Formula; Space group; Case; Functional; Magnetization M [μB/atom]
MnPdRhFe; I4̄m2, No. 119; at p = 9 GPa; GGA-PBEsol; 0.01
GaCrB₂O₆; R3̄, No. 148; parallel spin alignment; AM05; 0.30